First-principles data

With PBEsol, we obtain for Cl substituting for Se in kesterite Cu2ZnSnSe4 (I-4) (1 in 20) a computed occupied-unoccupied gap of 0.000 eV.
Calculations on a substitutional Bi impurity at the S site (BiS) (4-fold site) in silver aluminium sulfide (P3m1, no. 156) (25% Bi doping) with HSE06 yield a computed occupied-unoccupied gap of 0.000 eV.